Relaxed structures from a DFT study of the gas-phase protolysis NbH3Cp2 + HCOOH → NbH3(HCOO)Cp + CpH

They can include metastable forms and fragments. Learned potentials proposed many of the starting structures.

A free molecule (6 C, 9 H, 1 Nb and 2 O atoms, singlet), relaxed in ωB97X-D3(BJ):
18
pbc="F F F"
Nb 0.24 0.607 -0.074
C -0.782 -0.988 -1.48
H -1.13 -0.742 -2.48
C -1.536 -0.895 -0.278
H -2.554 -0.51 -0.189
C -0.727 -1.359 0.792
H -1.005 -1.362 1.846
C 0.533 -1.732 0.265
H 1.37 -2.138 0.827
C 0.506 -1.491 -1.14
H 1.316 -1.693 -1.837
H 1.769 0.233 0.62
H 1.609 0.58 -1.103
H 0.156 1.161 -1.709
O -0.4 1.503 1.903
C 0.057 2.611 1.513
H 0.058 3.488 2.189
O 0.518 2.725 0.336

The reactants' complex (11 C, 15 H, 1 Nb and 2 O atoms, singlet), relaxed in ωB97X-D3(BJ):
29
pbc="F F F"
Nb 0.234 0.471 -0.605
C 0.36 1.385 1.608
H 0.955 0.925 2.395
C 0.813 2.375 0.689
H 1.815 2.797 0.646
C -0.289 2.752 -0.132
H -0.28 3.519 -0.903
C -1.401 1.959 0.249
H -2.395 2 -0.193
C -0.999 1.112 1.326
H -1.613 0.373 1.838
C 0.606 -1.24 -2.207
H 1.577 -1.358 -2.684
C -0.473 -0.445 -2.692
H -0.475 0.138 -3.61
C -1.545 -0.569 -1.773
H -2.514 -0.078 -1.855
C -1.145 -1.462 -0.734
H -1.733 -1.76 0.132
C 0.174 -1.89 -1.015
H 0.756 -2.597 -0.428
H 1.879 0.77 -1.093
H 1.522 -0.306 0.275
H 0.589 1.509 -1.927
O -0.632 -1.955 2.491
C 0.482 -2.285 2.817
H 0.696 -2.974 3.659
O 1.614 -1.893 2.242
H 1.422 -1.273 1.486
